{"compound": "a Si dangling bond (backed by three Si) near the interface of SiO2 on Si0.75Ge0.25(001) strained to Si", "system": "0.8 Å into the Si0.75Ge0.25 from interface 2, total charge 0, reaction: Si• + NH3 → Si-NH2 + H", "method": "LC-ωPBE + transition-state theory with a kT/h prefactor", "remark": "one path at one site in one model; the bonds that change differ from those named; the released atom ends up bonded, not free; not checked against measurements", "log10 of the zero-point-corrected forward rate per second (at 125 °C)": -4.9, "log10 of the zero-point-corrected forward rate per second (at 400 °C)": 2.6}
{"compound": "an O vacancy near the interface of amorphous SiO2 on amorphous InGaZnO4", "system": "5.9 Å into the amorphous SiO2 from interface 2, total charge 0, reaction: Si-Si + H2O → Si-OH + H-Si", "method": "RPBE + transition-state theory with a kT/h prefactor", "remark": "one path at one site in one model; not checked against measurements", "log10 of the zero-point-corrected forward rate per second (at 125 °C)": -10.6, "log10 of the zero-point-corrected forward rate per second (at 400 °C)": -0.7, "log10 of the zero-point-corrected reverse rate per second (at 125 °C)": -4.4, "log10 of the zero-point-corrected reverse rate per second (at 400 °C)": 2.9}
{"compound": "a C dangling bond (backed by three C, a C on a Si site of the top layer) near the interface of SiO2 on the polar faces of 4H-SiC (model 4)", "system": "0.9 Å into the 4H-SiC from interface 1, the Si face, (0001), of 4H-SiC against SiO2, total charge 0, reaction: C• + H2O → C-OH + H", "method": "RPBE + transition-state theory with a kT/h prefactor", "remark": "one path at one site in one model; not checked against measurements", "log10 of the zero-point-corrected forward rate per second (at 125 °C)": -12.3, "log10 of the zero-point-corrected forward rate per second (at 400 °C)": -1.8, "log10 of the zero-point-corrected reverse rate per second (at 125 °C)": 5.1, "log10 of the zero-point-corrected reverse rate per second (at 400 °C)": 8.5}
{"compound": "Si dangling bond with two Si and one O back bonds near the Si(001)/SiO2 interface", "system": "1.2 Å into the Si from interface 1, total charge 0, reaction: Si-H + HF → Si-F + H2", "method": "r2SCAN+rVV10 + transition-state theory with a kT/h prefactor", "remark": "one path at one site in one model; the reactants have a lower arrangement; not checked against measurements", "log10 of the zero-point-corrected forward rate per second (at 125 °C)": 1.3, "log10 of the zero-point-corrected forward rate per second (at 400 °C)": 6.3}
{"compound": "near-interface Si dangling bond (back bonds: 2 Si, 1 O) in a HfO2/SiO2/Si(001) stack", "system": "0.6 Å into the Si from interface 1, the upper (001) face of Si against SiO2, total charge 0, reaction: Si• + HF → Si-F + H", "method": "LC-ωPBE + transition-state theory with a kT/h prefactor", "remark": "one path at one site in one model; the molecule starts bonded to another atom; the released atom ends up bonded, not free; not checked against measurements", "log10 of the zero-point-corrected forward rate per second (at 125 °C)": -11.5, "log10 of the zero-point-corrected forward rate per second (at 400 °C)": -1.3}